Computed values

When Os on Zr's site in monoclinic ZrO2 [P21/c] (charge +1, spin 3/2, about C1 symmetry, nucleus: Zr with 7 O at 2.04 to 2.35 Å, 3.38 Å from the atom with the most spin) is calculated with DD-PBE0 on HSE06 geometries (remark: hardly checked against measurements for such a metal; the isotropic part lacks core polarization), the ⁹¹Zr dipolar hyperfine term T (A∥ = a_iso + 2T) is -0.67 MHz.